Crystal, Symmetry, Case, Functional, CBM depth below vacuum [eV], measured
cubic indium germanate, -, "(110) surface plane, terminated by half a plane of O over half a plane of InGe, half a plane of O and InGeO3, from the bulk band edges", hybrid DFT (HSE06), 4.78, -
monoclinic MnW2Se2S4, "Pc, No. 7", "(100) surface plane, terminated by S over W, S and Se, from the bulk band edges", r²SCAN+rVV10, 4.54, -
CaCu2O3, Pmmn, "(110) surface, ending in half a plane of O over Cu, O and Ca, from the bulk band edges", DFT (r2SCAN), 4.39, -
tetragonal Zn2SnSiAs4, "I-4, No. 82", "(001) surface plane, terminated by half a plane of As over ZnSi, from the bulk band edges", hybrid DFT (HSE06), 4.22, -
Mn3(BO3)2, Pnnm, "(001) surface, ending in Mn over 2 O, from the bulk band edges", hybrid DFT (HSE06), 1.16, -
monoclinic Na3GaS3, "P2_1/c, No. 14", "(10-2) surface plane, terminated by Na over Na, from the bulk band edges", hybrid DFT (HSE06), 1.24, -
rhombohedral cadmium sulfide, "R3m, No. 160", "(01-12) surface plane, terminated by half a plane of S over Cd, from the bulk band edges", r²SCAN+rVV10, 5.24, CdS (P63mc): electron affinity 4.5 eV (approximate value)
orthorhombic lead aluminate, "Ama2, No. 40", "(010) surface plane, terminated by 2 Al over 3 O, from the bulk band edges", DFT (r2SCAN), 2.60, -
orthorhombic SnGe3O8, "Immm, No. 71", "(010) surface plane, terminated by 2 O over SnGe3O4, from the bulk band edges", DFT (r2SCAN), 6.24, -
brannerite-type copper metavanadate, "C2/m, No. 12", "(010) surface plane, terminated by CuV2O6 over CuV2O6, from the bulk band edges", DFT (r2SCAN), 5.90, -
tetragonal Cs3MgH5, "I4/mcm, No. 140", "(110) surface plane, terminated by half a plane of Cs2H2 over Cs, from the bulk band edges", hybrid DFT (HSE06), 0.21, -
MgFe2O4, Cmcm, "(130) surface, ending in O over Mg, from the bulk band edges", hybrid DFT (HSE06), 3.36, -
stannite CFTS, -, "(001) surface plane, terminated by half a plane of Cu over 2 S, from the bulk band edges", DFT (r2SCAN), 4.37, -
K2Na(CO3)(HCO3)·2H2O, Pnma, "(001) surface, ending in H over 2 O, from the bulk band edges", hybrid DFT (HSE06), 0.95, -
orthorhombic barium ditelluride, "Pnma, No. 62", "(210) surface plane, terminated by Ba over 2 Te, from the bulk band edges", r²SCAN+rVV10, 3.50, -
rhombohedral Zn2Sc2O5, "R3m, No. 160", "(11-20) surface plane, terminated by Zn2Sc2O5 over Zn2Sc2O5, from the bulk band edges", hybrid DFT (HSE06), 1.85, -